Calculated properties

r2SCAN+rVV10 gives Pm-3m Sr3BiN(110) on a P21/m ZrSe3(001) substrate an interface dipole barrier of -3.02 eV. r2SCAN+SOC gives MnRu3Al2 [Cmmm, #65] a magnetocrystalline anisotropy coefficient of 0.34 MJ/m³, a magnetocrystalline anisotropy energy of 0.17 meV per magnetic atom, an anisotropy field of 2.4 T, a magnetic hardness parameter of 1.82 and a theoretical limit of the magnetic energy product (BH)_max of 26 kJ/m³.